When HgBeSe2 in I-42d is calculated with r2SCAN, the rms displacement along one axis at 298 K (Hg) is 0.144 Å, the rms displacement along one axis at 298 K (Be) is 0.107 Å and the rms displacement along one axis at 298 K (Se) is 0.098 Å.
When RuGaF₆ in R3̄ is calculated with r2SCAN, the rms displacement along one axis at 298 K (Ga) is 0.076 Å, the rms displacement along one axis at 298 K (Ru) is 0.070 Å and the rms displacement along one axis at 298 K (F) is 0.102 Å.
We ran r2SCAN+rVV10 on calcium antimonide in P3̄m1 and found that its rms displacement along one axis at 298 K (Ca) is 0.138 Å and its rms displacement along one axis at 298 K (Sb) is 0.125 Å.
When CaLa2PdO6 in P21/c is calculated with r2SCAN, the rms displacement along one axis at 298 K (Ca) is 0.072 Å, the rms displacement along one axis at 298 K (La) is 0.077 Å, the rms displacement along one axis at 298 K (Pd) is 0.056 Å and the rms displacement along one axis at 298 K (O) is 0.091 Å.
When Ba₈Te₄Se₃S in R3̄m is calculated with r2SCAN+rVV10, the rms displacement along one axis at 298 K (Ba) is 0.109 Å, the rms displacement along one axis at 298 K (Te) is 0.110 Å, the rms displacement along one axis at 298 K (Se) is 0.110 Å and the rms displacement along one axis at 298 K (S) is 0.116 Å.
We ran r2SCAN+rVV10 on GaSrBaGeN in P2₁/m and found that its rms displacement along one axis at 298 K (Ba) is 0.096 Å, its rms displacement along one axis at 298 K (Sr) is 0.101 Å, its rms displacement along one axis at 298 K (Ga) is 0.093 Å, its rms displacement along one axis at 298 K (Ge) is 0.099 Å and its rms displacement along one axis at 298 K (N) is 0.105 Å.
We ran r2SCAN on NpMgCa₂N₄ in I4/mmm and found that its rms displacement along one axis at 298 K (Ca) is 0.067 Å, its rms displacement along one axis at 298 K (Mg) is 0.112 Å, its rms displacement along one axis at 298 K (Np) is 0.054 Å and its rms displacement along one axis at 298 K (N) is 0.081 Å.
When stannite-type SnHgCu₂Te₄ is calculated with r2SCAN+rVV10, the rms displacement along one axis at 298 K (Cu) is 0.140 Å, the rms displacement along one axis at 298 K (Hg) is 0.155 Å, the rms displacement along one axis at 298 K (Sn) is 0.113 Å and the rms displacement along one axis at 298 K (Te) is 0.116 Å.
When Cu₃BaO₄ in Cmmm is calculated with r2SCAN, the rms displacement along one axis at 298 K (Ba) is 0.093 Å, the rms displacement along one axis at 298 K (Cu) is 0.088 Å and the rms displacement along one axis at 298 K (O) is 0.107 Å.
We ran r2SCAN on Nb2Ir2GaSb in I-42d and found that its rms displacement along one axis at 298 K (Nb) is 0.057 Å, its rms displacement along one axis at 298 K (Ir) is 0.057 Å, its rms displacement along one axis at 298 K (Ga) is 0.070 Å and its rms displacement along one axis at 298 K (Sb) is 0.060 Å.
When Mn₂ZnO₆ in P3̄1m is calculated with r2SCAN+U, the rms displacement along one axis at 298 K (Zn) is 0.085 Å, the rms displacement along one axis at 298 K (Mn) is 0.072 Å and the rms displacement along one axis at 298 K (O) is 0.085 Å.
When zinc cyanamide in R3̄m is calculated with r2SCAN, the rms displacement along one axis at 298 K (Zn) is 0.091 Å, the rms displacement along one axis at 298 K (C) is 0.084 Å and the rms displacement along one axis at 298 K (N) is 0.097 Å.
We ran r2SCAN on ZrPbO₄ in I4₁md and found that its rms displacement along one axis at 298 K (Pb) is 0.067 Å, its rms displacement along one axis at 298 K (Zr) is 0.072 Å and its rms displacement along one axis at 298 K (O) is 0.087 Å.
When BiInPt₂Hf₂ in I4̄2d is calculated with r2SCAN, the rms displacement along one axis at 298 K (Hf) is 0.065 Å, the rms displacement along one axis at 298 K (Pt) is 0.067 Å, the rms displacement along one axis at 298 K (In) is 0.072 Å and the rms displacement along one axis at 298 K (Bi) is 0.068 Å.
We ran r2SCAN+U on MnCoMg₆O₈ in P4/mmm and found that its rms displacement along one axis at 298 K (Mg) is 0.066 Å, its rms displacement along one axis at 298 K (Co) is 0.060 Å, its rms displacement along one axis at 298 K (Mn) is 0.062 Å and its rms displacement along one axis at 298 K (O) is 0.066 Å.
When YCrS3 in Pnma is calculated with r2SCAN, the rms displacement along one axis at 298 K (Y) is 0.090 Å, the rms displacement along one axis at 298 K (Cr) is 0.075 Å and the rms displacement along one axis at 298 K (S) is 0.086 Å.